First-principles data

Li2CaZrAs4 (P4mm) was studied in DFT (r2SCAN), where its volume equals 19 Å³ per atom.
Within DFT (PBEsol), MgHf₃Ir₂NiIn₂ (#38) is found to have a volume of 18 Å³ per atom.